Simulation summary

## TiMo5PtAl (Pmm2)
MACE-MPA-0 (machine-learned potential) results
heat of formation: -0.26 eV per atom

## Fe$_4$La$_4$Si$_5$Ge$_3$ (Cm)
SevenNet-0 (machine-learned potential) results
isotropic aggregate V$_S$: 2.209 km/s
θ$_D$ from elastic constants: 279.6 K

## Pd$_3$Ir (I4/mmm), neutral antisite iridium on the palladium sublattice (IrPd) (site 1 of 2), 32-atom cell, Ir-rich
SevenNet-0 (machine-learned potential) results
defect formation energy: 0.22 eV

## CuNaS (Cmcm)
DFT (PBEsol) results
V/N: 17.6 Å³ per atom

## MoV$_4$Zr (F-43m), chromium atom occupying a vanadium lattice site (Cr$_\text{V}$), 1 in 16
DFT (PBEsol) results
substitution energy E$_{sub}$: -0.22 eV

## BaSe$_3$ (Pc), neutral vacancy on the selenium sublattice (VSe) (site 2 of 3), 32-atom cell, Se-rich
DFT (PBEsol) results
defect formation energy: 0.58 eV

## VAl$_2$O$_5$(010) surface (Cmcm), 9.3 Å film
r2SCAN meta-GGA results
electronic density of states near the Fermi level (within about 0.2 eV): 0.164 states/eV per atom
spin polarization near E$_F$: 100 %
largest single-site spin moment (m$_{max}$): 1.232 Bohr magnetons

## NiCuIn4 (P4/mmm), (101) surface, 7.1 Å film
DFT-LDA results
electronic density of states near the Fermi level (within about 0.2 eV): 0.504 states/eV per atom

## Nb$_5$TiGe$_3$ (R3)
DFT (PBEsol) results
bulk modulus B: 151 GPa

## AlV$_8$Ge$_2$(110) surface (C2/m), 7.9 Å film
WC results
remark: doubtful: it includes the strain energy of another functional's geometry
γ$_{surf}$: 2.89 J/m²

## HgCd$_5$S$_3$Se$_3$ (P3m1)
PBE0 results
computed largest energy gap near the Fermi level: 1.691 eV
computed electronic gap between occupied and empty levels: 1.691 eV

## Ni$_3$PdCo (R3m)
BEEF-vdW results
computed band gap: 0.00 eV